Computed values

crystal	system	theory	remark	core-level Mo 3d5/2 binding energy (from the Fermi level, calibrated to one measured line) [eV]	core-level Mo 3d5/2 binding-energy shift (relative to the substrate's own line) [eV]
bare Mo(110) surface	surface Mo atom (bonded to H and 10 Mo, and to C of the adsorbate; level with the adsorbate-free surface's top heavy atom) beside intact adsorbed C2H4, coverage 0.89 × 10¹⁴ cm⁻²	RPBE ΔSCF on r2SCAN+rVV10 geometries	at best metastable, as a reacted form is lower	227.71	-0.19